DFT results

Sc16Cu32AgGa15 in Im-3m by r2SCAN → formation energy per atom -0.4 eV atom⁻¹
L10 PtZn, (101) surface, slab: large by RPBE → DFT (RPBE) adsorption energy for H* -0.28 eV, DFT (RPBE) adsorption energy for S* -0.899 eV, DFT-RPBE ΔΔE_ads(H − S) 0.62 eV
Zn₃TeS₂ in I4̄m2 by r²SCAN+rVV10 → formation energy per atom -0.8 eV atom⁻¹
HfPt₄Zn₃ in I4/mmm by r2SCAN → mean atomic volume 15 A^3/atom